Calculated properties

Compound & Space group & Case & Method & Remark & Result \\
\hline
amorphous SiO2 with 4.1 OH/nm² & - & reaction O-H* + SiH2I2 → O-SiHI2* + H2, 1.45 nm² cell & HSE06-D3(BJ)//r2SCAN+rVV10 & not checked against measurements; one patch of a glass that a learned potential made; the slab has a lower form & final-state energy with products adsorbed, relative to reactants at infinite separation -1.18 eV; reaction energy from the separated reactants to the separated products -1.12 eV; by-product desorption energy 0.06 eV \\
clean W(110) & - & reaction [C3H7O]* + HfCp(NMe2)3 → NMe2* + [C3H7O]Hf(C5H5)(NMe2)2 (HfCp(NMe2)3 = (cyclopentadienyl)tris(dimethylamido)hafnium) at a full inhibitor layer of isopropanol (bound by iPrOH → C3H7O* + ½ H2; 4.0 per nm²), 1.48 nm² cell, gas at 10 Pa & transition-state theory on rev-vdW-DF2//r2SCAN+rVV10 & not checked against measurements; a structure isn't fully relaxed; an inhibitor lifts off the surface, over an unknown barrier; an upper limit; from a constrained structure, not a true saddle; the true top may be higher; with estimated vibrations & log k (base 10, k in s⁻¹) for the surface reaction from the adsorbed state at 250 °C -14.6 \\
O abstraction from O3* to give O2* and O* on Ru(0001) bearing 1.3 PhEt per nm² & - & 1.59 nm² cell, PhEt: ethylbenzene & r2SCAN+rVV10//rev-vdW-DF2 & the same calculation in rev-vdW-DF2 missed its lab check on clean surfaces' barriers; an adsorbed state may be short-lived; no saddle, as the path falls straight to the products; a reactant or product has no intact minimum & proposed-path peak energy vs. separately adsorbed products 3.26 eV \\
fragmentation of a C6 chain adsorbed on Mo(321) into surface-bound CCCCC and an adsorbed carbon monomer & - & chain-C6: a chain of bare carbon atoms & r2SCAN+rVV10//rev-vdW-DF2 & not checked against measurements & reaction energy at infinite separation of the adsorbed species -0.34 eV \\
β-Si3N4(0001) terminated with 6.0 NH2 and 6.0 NH groups per nm² & - & reaction N-SiH2I* + H → N-SiHI* + H2 (hydrogen abstraction by a radical; following N-H* + SiH2I2 → N-SiH2I* + HI; the grafted Si is bonded to one NH of the surface), 1.50 nm² cell & r2SCAN+rVV10 & - & Δμ_⊥ per cell after the step vs. the surface before it (positive outward, any gas product removed) -0.07 e Å \\
fluorine substituting for oxygen in amorphous gallium zinc oxide with Ga:Zn = 2:1 & - & at an O site originally bonded to Ga at 1.82 Å, Ga at 1.84 Å, Zn at 1.95 Å & r²SCAN & a learned potential made the glass; not checked against measurements; one site in one model; includes a lasting rearrangement of the glass & energy change on filling the oxygen vacancy from ½F2 (charge 0 before and +1 after, Fermi level at the conduction band edge, negative if favourable) -4.43 eV; energy change on filling the oxygen vacancy from ½F2 (charge +2 before and +1 after, Fermi level at the conduction band edge, negative if favourable) -5.12 eV \\
MoSi2-type PdTi2 & #139 & r2SCAN structure & PBEsol + Boltzmann transport with a constant mean free path & not checked against measurements & orbital magnetoresistance with the field perpendicular to the current (three-axis average, field × mean free path = 100 T nm) 0.51 %; orbital magnetoresistance with the field perpendicular to the current (three-axis average, field × mean free path = 1000 T nm) 19 %; longitudinal Lorentz-force magnetoresistance Δρ/ρ_0 (three-axis mean, B × mean free path = 100 T nm) 0.32 %; longitudinal Lorentz-force magnetoresistance Δρ/ρ_0 (three-axis mean, B × mean free path = 1000 T nm) 12 % \\
amorphous InGaZnO4 (cooled at 3 K/ps) & - & O atom (bonded to 1 In and 3 Zn at 1.90 to 2.39 Å), defect-free, quenched sample 1 & r²SCAN & such values missed their lab check; a learned potential made the glass; the sign means little, as η is near 1 & ¹⁷O quadrupolar coupling constant C_Q 3.39 MHz; EFG asymmetry parameter η 0.99 \\
gaseous HfF2(OH)2 & - & name: difluorodihydroxohafnium & ωB97X-D3(BJ) & - & energy of zero-point vibrations 0.775 eV; minimum harmonic frequency ω_min 158 1/cm; maximum harmonic vibrational wavenumber 4036 1/cm \\
β-ZrF4(100) & - & reaction Zr* + 4 F* + 4 Hacac(g) → Zr vacancy + Zr(acac)4(g) + 4 HF(g) at a top Zr atom (originally bonded to 6 F), 1.54 nm² cell & HSE06-D3(BJ)//r2SCAN+rVV10 & r2SCAN+rVV10 missed its lab check on which materials etch & net reaction energy per atom removed 3.27 eV \\
HCHO/C54-TiSi2(111) (Si-terminated) & - & - & r2SCAN+rVV10//rev-vdW-DF2 & the same calculation in rev-vdW-DF2 missed its lab check & surface binding energy of the adsorbate, E_b (negative if bound) -1.73 eV; formation energy referenced to gas-phase CH4, H2O and H2 0.88 eV \\
Cu on the Si site at the (110) twin boundary in MnP-type NiSi & - & 1.47 solute atoms per nm² & r²SCAN & - & min. Cu-Si interatomic distance, d_min 2.37 Å; min. Cu-Ni interatomic distance, d_min 2.44 Å; net Bader charge of the Cu solute atom 0.00 e; normal expansion relative to the clean grain boundary -0.05 Å \\
silicon carbide & #216 & 1/6[11-2](111) slip, in the glide set, under 3% tensile strain along the plane's normal, counting the work against that constant stress & r²SCAN & - & magnitude of the slip vector 1.778 Å \\
acid ionization of [Sn(OH)(H2O)5]³⁺ in water to H⁺ and the conjugate base [Sn(OH)2(H2O)4]²⁺ & - & - & ωB97M-V/SMD//B3LYP-D4 with 12 explicit outer waters plus a DLPNO-CCSD(T) correction found without them & the same calculation in ωB97M-V/SMD missed its lab check; the method's mean absolute error on like measurements is 1.9 log units & pKa value at 25 °C -2.6 \\
amorphous TiO2 with 4.1 OH/nm² & - & reaction O-[C3H9Si]* + MoCl5 → O-MoCl4* + [C3H9Si]Cl at a full inhibitor layer of (dimethylamino)trimethylsilane (bound by SiMe3(NMe2) + H* → SiC3H9* + C2H7N; 3.4 per nm²), 1.46 nm² cell & r2SCAN+rVV10 & not checked against measurements; a surface atom is drawn up, over an unknown barrier; an unconfirmed saddle; one patch of a glass that a learned potential made; other bonds change too & energy of the transition state with respect to the separated reactants 0.28 eV; E_TS − E_IS, with the adsorbed state as initial state (IS) 0.81 eV \\
ZrN & Fm-3m & Ag migration by the vacancy mechanism, on Zr's site, paired with a vacancy of Zr, rich limits set by the pure elements or spontaneous vacancies, ignoring other compounds & r²SCAN & this method missed its lab check; diffusion in real samples may be far faster & diffusion activation energy at the equilibrium vacancy concentration under Zr-rich conditions 5.57 eV; diffusion activation energy at the equilibrium vacancy concentration under N-rich conditions 3.35 eV \\
amorphous In-Ga-Zn-O (In:Ga:Zn = 1:1:2) & - & O atom (neighbours Ga at 1.81 Å (which has 4 O), Ga at 1.86 Å (3 O), In at 2.25 Å (6 O); 2.69 Å from the defect) at an O vacancy (charge +1; the missing O was bonded to 1 In, 1 Ga and 2 Zn; nearest metals Ga at 1.7 Å, Zn at 2.2 Å, In at 2.4 Å, Zn at 2.9 Å and Ga at 3.2 Å) & r²SCAN & a learned potential made the glass; this form is never the stable one in HSE06 & s-orbital spin population in the atom's PAW sphere 0.005 electrons; p-projected spin density integrated over the atomic PAW sphere 0.061 electrons \\
HN(CH3)2* on Al/Sc-terminated Al3Sc(111) & - & - & r2SCAN+rVV10//rev-vdW-DF2 & the same calculation in rev-vdW-DF2 missed its lab check & surface binding energy of the adsorbate, E_b (negative if bound) -1.22 eV; formation energy referenced to gas-phase CH4, NH3 and H2 0.89 eV \\
aqueous [Pb(NH3)5]²⁺ & - & roughly square pyramidal, singlet & ωB97M-V/SMD//B3LYP-D4 with no outer waters & - & orbital energy of the HOMO -9.327 eV; LUMO level (possibly a diffuse orbital) 0.597 eV; implicit solvation energy -787.0 kJ mol⁻¹; μ (center-of-mass origin) 6.44 D \\
free-standing (010) slab of polar orthorhombic (Pca21) HfO2 with 2 cation layers & - & polar axis c, with 2 H2O taken up on each face per 26 Å² cell & LDA on r2SCAN+rVV10 geometries & the same calculation in r2SCAN+rVV10 missed its lab check & surface formation energy (mean of both faces, relative to the crystal and free H2O at 0 K) -0.44 J m-2; integral adsorption energy per H2O, starting from the uncovered film (negative for exothermic uptake) -2.014 eV \\
LuOs2 & P63/mmc & r2SCAN structure & r2SCAN + SOC + Boltzmann transport with a constant mean free path & the same calculation in r2SCAN missed its lab check; so anisotropic that a polycrystal's value can lie far from the mean & effective carrier density derived from the magnitude of the averaged Hall coefficient at 295 K 20.7 ×10²² cm⁻³; Hall mobility per nm of mean free path at 295 K 0.234 cm²/(V s) \\
wurtzite GaN with Dy on 8.33% of the cation sites & - & stress-free, one quasi-random Ga44Dy4N48 cell, uniform polarization reversal through the layered hexagonal structure & r2SCAN+rVV10 & 4f levels left out & volume per cation site at the transition state 23.09 Å3; (c/a)_TS 1.401; computed band-gap energy (at the transition state) 1.75 eV \\
amorphous In-Ga-Zn-O (In:Ga:Zn = 2:2:1) & - & O atom (bonded to 2 In and 1 Ga; 2.79 Å from the defect) at interstitial H (charge -1; as H on metal; nearest metals In at 1.9 Å, In at 1.9 Å, Zn at 3.0 Å, Ga at 3.3 Å and In at 3.4 Å) & r²SCAN & such values missed their lab check; a learned potential made the glass; usually not the lowest form at this charge; the sign means little, as η is near 1 & ¹⁷O quadrupolar coupling constant C_Q -3.98 MHz; EFG asymmetry parameter η 0.90 \\
the gas-phase abstraction GeCl2 + CH3 → GeCl + CH3Cl & - & - & CCSD(T)//ωB97X-D3(BJ) & - & 298 K reaction enthalpy 55.3 kJ mol⁻¹ \\